the aqueous conversion of [La(C5H7O2)(OH)(H2O)4]⁺ (distorted pentagonal bipyramidal, singlet, ligand bound by 2 carbonyl O) to [La(C5H7O2)(OH)(H2O)3]⁺ (trigonal prismatic, singlet, ligand bound by 2 carbonyl O) (balanced by liquid water; ligand, in any protonation state: acetylacetonate) was studied in r²SCAN-D4/SMD//B3LYP-D4 with no outer waters (remark: not checked against measurements), where its standard Gibbs energy change at 25 °C equals 2.4 kJ/mol. the aqueous conversion of [Bi(C5H7O2)(OH)(H2O)2]⁺ (roughly square pyramidal, singlet, ligand bound by 2 carbonyl O) to [Bi(C5H7O2)(OH)(H2O)3]⁺ (pentagonal pyramidal, singlet, ligand bound by 2 carbonyl O) (balanced by liquid water; ligand, in any protonation state: acetylacetonate) was studied in LC-ωPBE-D3(BJ)/SMD//B3LYP-D4 with no outer waters (remark: not checked against measurements), where its standard Gibbs energy change at 25 °C equals 6.1 kJ/mol.